Simulation summary

## a-InGaZnO₄ (low density, 5.24 g/cc), O atom (bonded to 3 Ga; 3.87 Å from the defect) at an O vacancy (charge 0; the missing O was bonded to 1 Ga and 3 Zn; nearest metals Ga at 1.6 Å, Zn at 1.7 Å, Zn at 2.5 Å, Zn at 2.6 Å and Zn at 3.7 Å)
r²SCAN results
remark: such values missed their lab check; a learned potential made the glass
¹⁷O quadrupolar coupling constant C_Q: 5.85 MHz
quadrupolar asymmetry parameter ηQ: 0.20